DFT results

[DFT-r2SCAN] Ru2YbSi2 (space group I4/mmm): density = 8.664 g/cm³, mean distance to the nearest neighbour = 2.522 Å, mean distance from Ru to its 4 nearest neighbours = 2.360 Å
[DFT-PBEsol] HfTi5CN5 (space group P3m1): volume = 9.8 Å³/atom